With r²SCAN+rVV10 on r²SCAN geometries, we obtain for decohesion at a (111) layer of iron atoms substituting for copper in Cu [Fm-3m] (Fe coverage 4.52 atoms nm⁻² or 1 per 4 primitive 1×1 cells, no net cell charge, cleavage through a 2.06 Å interlayer gap) (remark: the same calculation in r2SCAN missed its lab check) a relaxed ΔW_sep per Fe atom (bulk-to-surface E_seg, negative if embrittling) of 0.10 eV and a relative change in relaxed work of separation with respect to the pure crystal of 1.9 %.